DFT results

[r2SCAN+rVV10] SrIn₂Se₄ [Fddd]: total magnetic moment per atom = 0.00 Bohr magnetons per atom
[PBEsol] Hf2AlN MAX phase [P63/mmc]: shear modulus = 116 GPa, Young's modulus E = 283 GPa
[r2SCAN+rVV10] ScTe2 [Pnma], (001) surface: surface energy per unit area = 0.46 J m-2
[r²SCAN] (221̄) VSiO₃ surface [C2/c]: surface energy per unit area = 1.22 J m-2